Calculated properties

crystal; case; theory; remark; reactive adsorption energy from the gas (negative if exothermic) [eV]
HBr/fluorinated β-Ga2O3(010) (F_t 2.9 nm⁻², F_br 8.7 nm⁻²); coverage 0.73 per nm², reacted: split into Br (on Ga) and H (on F), 1 Br-H bond opened; RPBE-D3//r2SCAN+rVV10; "not checked against measurements; the surface is metastable, as it has a lower form; other products may be lower"; -0.75
MeOH adsorbed on bare monoclinic HfO2(001); coverage 0.95 per nm², reacted: split into CH3O (on Hf) and H (on O), 1 O-H bond opened; RPBE-D3//r2SCAN+rVV10; "the surface is metastable, as it has a lower form; other products may be lower"; -2.26
HI adsorbed on bare Si(100), with buckled dimers (p(2×2)); coverage 0.85 per nm², reacted: split into I (on Si) and H (on Si), 1 I-H bond opened; HSE06-D3//r2SCAN+rVV10; "the same calculation in r2SCAN+rVV10 missed its lab check; other products may be lower"; -3.10
EtI adsorbed on bare β-Mo2N(001); coverage 0.69 per nm², reacted: split into C2H5 (on Mo) and I (on Mo), 1 I-C bond opened; rev-vdW-DF2; "the same calculation in r2SCAN+rVV10 missed its lab check; the surface is metastable, as it has a lower form; other products may be lower"; -3.04
BCl3 adsorbed on bare θ-TaN(0001), ending in Ta; coverage 1.12 per nm², reacted: split into BCl2 (on Ta) and Cl (on Ta), 1 B-Cl bond opened; r2SCAN+rVV10; "this method missed its lab check; the surface is metastable, as it has a lower form; other products may be lower"; -4.60
HfCp2Me2 adsorbed on bare monoclinic WO3(001); coverage 0.92 per nm², reacted: split into HfC11H13 (on O) and CH3 (on O), 1 Hf-C bond opened; r2SCAN+rVV10; "not checked against measurements; electrons probably enter the slab's conduction band, so it's sensitive to the cell and method; other products may be lower"; -2.74
ClF3/NiAl(110) adsorption system with a bare substrate; coverage 1.08 per nm², reacted: split into Cl (on Al and Ni) and 3 × F (on Al), 3 Cl-F bonds opened; rev-vdW-DF2; the same calculation in r2SCAN+rVV10 missed its lab check; -10.86
SiCl4 adsorbed on bare IrO2(110); coverage 0.83 per nm², reacted: split into SiCl3 (on Ir and O) and Cl (on Ir), 1 Si-Cl bond opened; vdW-DF2; "the same calculation in r2SCAN+rVV10 missed its lab check; the thin slab distorts; other products may be lower"; -3.15
SiH3(NMe2) adsorbed on fluorinated wurtzite ZnO(10-10), with 11.9 F per nm²; coverage 0.75 per nm², reacted: split into SiC2H8N (on O) and H (on Zn), 1 Si-H bond opened; r2SCAN+rVV10; "not checked against measurements; the surface is metastable, as it has a lower form; other products may be lower"; -1.55
adsorbed N atom on the bare (10-10) surface of GaN; coverage 1.01 per nm², reacted: N2 (with N from the surface, unbound); ωB97M-V//r2SCAN+rVV10; "not checked against measurements; other products may be lower"; -3.43
SiH3(NMe2) adsorbed on dried amorphous SiO2, with strained, exposed Si and 1.4 free OH per nm²; coverage 0.69 per nm², reacted: split into SiC2H8N (on O) and H (on Si), 1 Si-H bond opened; HSE06-D3//r2SCAN+rVV10; "the same calculation in r2SCAN+rVV10 missed its lab check; one small patch, and a learned potential made the glass; the surface is metastable, as it has a lower form; other products may be lower"; -3.44
SiBr4 adsorbed on bare W(110); coverage 0.88 per nm², reacted: split into SiBr (on W) and 3 × Br (on W), 3 Br-Si bonds opened; rev-vdW-DF2; the same calculation in r2SCAN+rVV10 missed its lab check; -6.21
Sn(NMe2)4 adsorbed on bare AlN(10-10); coverage 0.59 per nm², reacted: split into SnC4H12N2 (on Al and N), C2H6N (on Al and N) and C2H6N (on Al), 2 Sn-N and 1 C-H bonds opened and 1 N-H bond formed; ωB97M-V//r2SCAN+rVV10; "not checked against measurements; other products may be lower"; -6.65
HfCl4 adsorbed on bare α-Al2O3(0001); coverage 0.73 per nm², reacted: split into HfCl3 (on Al and O) and Cl (on Al), 1 Hf-Cl bond opened; RPBE-D3//r2SCAN+rVV10; "not checked against measurements; other products may be lower"; -4.03
Hf(NEtMe)4 adsorbed on hydroxylated bixbyite Y2O3(111), with 3.1 bridging OH per nm²; coverage 0.52 per nm², reacted: HfC12H33N4 (with H from the surface, on O and Y); HSE06-D3//r2SCAN+rVV10; "not checked against measurements; other products may be lower"; -2.58
HCOOH adsorbed on TiN(111) terminated by a complete O layer on the sites of the next N layer; coverage 1.08 per nm², reacted: split into CHO2 (on Ti) and H (on O), 1 O-H bond opened; r2SCAN+rVV10; "not checked against measurements; an idealized termination; other products may be lower"; -1.20